Simulation summary

bare wurtzite ZnO(10-10), reaction AlMe2(OiPr) → AlMe(OiPr)* + Me* (dissociative adsorption), 1.34 nm² cell by r2SCAN+rVV10 (remark: this method missed its lab check on barriers) => forward reaction barrier from the adsorbed state 0.23 eV, saddle-point energy relative to the separated reactants -3.02 eV, ΔE‡_rev 0.63 eV
amorphous SiO2 with 4.1 OH per nm², etch step (*O)SiF3 + HF(g) + NH3(g) → *OH + NH3(g) + SiF4(g) (HF breaking the last Si-O back bond, with NH3 as the proton's relay; once the site has reacted with 1 HF), at a site where one Si atom starts bonded to F at 1.56, F at 1.57, F at 1.57, O at 1.59 Å, 1.45 nm² cell by HSE06-D3(BJ)//r2SCAN+rVV10 (remark: r2SCAN+rVV10 missed its lab check on barriers; a barrierless path may exist; a higher saddle may lie on the way; one patch of a glass that a learned potential made; one site of one small amorphous model; the saddle covers only a later part of the step; the surface is metastable, as it has a lower form) => intrinsic barrier from the adsorbed state 0.62 eV, transition-state energy vs. reactants at infinite separation -0.98 eV
(2×1) Si(100) with Cl on every dimer atom, one each, etch step (*O)2(*SiCl)SiCl + Cl(g) → (*O)2SiCl2 + *SiCl• (Cl• breaking the Si-Si dimer bond; O inserted in two of its back bonds), 1.18 nm² supercell by rev-vdW-DF2//r2SCAN+rVV10 (remark: r2SCAN+rVV10 missed its lab check on barriers; a lower path may exist; semilocal DFT tends to lower or remove radicals' barriers) => intrinsic barrier from the adsorbed state 0.29 eV
β-Si3N4(10-10) with 4.5 NH2 and 4.5 NH per nm², etch step (*N)SiF3 + HF(g) + NH3(g) → *NH + NH3(g) + SiF4(g) (HF breaking the last Si-N back bond, with NH3 as the proton's relay; once the site has reacted with 2 HF; the site also has a dative bond to *NH2), 1.32 nm² cell by RPBE//r2SCAN+rVV10 (remark: r2SCAN+rVV10 missed its lab check on barriers) => ΔE‡ relative to the adsorbed reactants 1.00 eV, relative TS energy (separated reactants = 0) 0.24 eV, activation energy of the reverse reaction starting from the adsorbed products 1.68 eV, overall activation barrier including desorption (largest uphill energy difference from any state to a later one) 1.00 eV
H-Ge(111) surface with each top Ge atom singly terminated, etch step (*Ge)GeF3 + HF(g) → *GeH + GeF4(g) (HF breaking the last Ge-Ge back bond), cell area 1.25 nm² by HSE06-D3(BJ)//r2SCAN+rVV10 (remark: r2SCAN+rVV10 missed its lab check on barriers) => ΔE‡ relative to the adsorbed reactants 2.23 eV, relative TS energy (separated reactants = 0) 1.90 eV, activation energy of the reverse reaction starting from the adsorbed products 1.40 eV
H/Si(001)-(2×1) surface, reaction CH3(g) + H* → CH4(g) (abstraction by a radical) at a surface Ge atom next to Si, cell area 2.36 nm² by rev-vdW-DF2//r2SCAN+rVV10 (remark: r2SCAN+rVV10 missed its lab check on barriers) => barrier height ΔE‡ referenced to the adsorbed reactant state -0.02 eV, relative energy of the TS (separated reactants = 0) -0.16 eV, reverse barrier height measured from the adsorbed product state 1.60 eV, largest energy rise from any state to any later state along the reaction coordinate, including product desorption 0.14 eV
bare HfO2(-111) in the monoclinic phase, reaction SiCl3* → SiCl2* + Cl* (further dissociation; following Si2Cl6 → SiCl3* + SiCl3*; the grafted Si is bonded to one O of the surface; SiCl3 = trichlorosilyl), 1.31 nm² supercell by rev-vdW-DF2//r2SCAN+rVV10 (remark: not checked against measurements) => barrier height 0.80 eV, ΔE‡_rev 0.70 eV